Simulation summary

Ag2CuGaS4 (I-4)
functional: r²SCAN
mean atoms-in-molecules (AIM) charge on Ag: 0.49 e
mean atoms-in-molecules (AIM) charge on Cu: 0.66 e
mean atoms-in-molecules (AIM) charge on Ga: 1.29 e
mean atoms-in-molecules (AIM) charge on S: -0.74 e

hexagonal AuSc3C (P-6, No. 174)
functional: r²SCAN
mean atoms-in-molecules (AIM) charge on Sc: 1.53 e
mean atoms-in-molecules (AIM) charge on Au: -2.89 e
mean atoms-in-molecules (AIM) charge on C: -1.71 e

C5H7N2O3PZn (P21/c)
functional: r²SCAN+rVV10
mean atoms-in-molecules (AIM) charge on Zn: 1.36 e
mean atoms-in-molecules (AIM) charge on C: 0.30 e
mean atoms-in-molecules (AIM) charge on P: 3.67 e
mean atoms-in-molecules (AIM) charge on O: -1.52 e
mean atoms-in-molecules (AIM) charge on N: -1.33 e
mean atoms-in-molecules (AIM) charge on H: 0.10 e

monoclinic C14H12BF2NO2 (Cc, No. 9)
functional: r²SCAN+rVV10
mean atoms-in-molecules (AIM) charge on C: 0.17 e
mean atoms-in-molecules (AIM) charge on H: 0.08 e
mean atoms-in-molecules (AIM) charge on B: 2.45 e
mean atoms-in-molecules (AIM) charge on O: -1.27 e
mean atoms-in-molecules (AIM) charge on N: -1.53 e
mean atoms-in-molecules (AIM) charge on F: -0.86 e